{"formula": "Ba2Ge", "sg": "Pnma", "xc": "r2SCAN with spin-orbit coupling", "spin splitting at the valence edge in r2SCAN [meV]": 0.000, "Rashba coefficient of the valence edge in r2SCAN [eV Å]": 0.00, "spin splitting at the conduction edge in r2SCAN [meV]": 0.000, "Rashba coefficient of the conduction edge in r2SCAN [eV Å]": 0.00, "valley splitting of the valence edge in r2SCAN [meV]": 0.000}
{"formula": "TaLu2RbO6", "sg": "P2_1", "xc": "r2SCAN with spin-orbit coupling", "spin splitting at the valence edge in r2SCAN [meV]": 4, "Rashba coefficient of the valence edge in r2SCAN [eV Å]": 0.04, "spin splitting at the conduction edge in r2SCAN [meV]": 69, "valley splitting of the valence edge in r2SCAN [meV]": 0.000}
{"formula": "Ra2PbPoO6", "sg": "C2/m", "xc": "r2SCAN with spin-orbit coupling", "spin splitting at the valence edge in r2SCAN [meV]": 0.000, "Rashba coefficient of the valence edge in r2SCAN [eV Å]": 0.00, "spin splitting at the conduction edge in r2SCAN [meV]": 0.000, "Rashba coefficient of the conduction edge in r2SCAN [eV Å]": 0.00, "valley splitting of the valence edge in r2SCAN [meV]": 0.000}
{"formula": "Lu2H2TeSe", "sg": "Pmc2_1", "xc": "r2SCAN with spin-orbit coupling", "spin splitting at the valence edge in r2SCAN [meV]": 0.000, "Rashba coefficient of the valence edge in r2SCAN [eV Å]": 0.02, "spin splitting at the conduction edge in r2SCAN [meV]": 2, "valley splitting of the valence edge in r2SCAN [meV]": 0.000}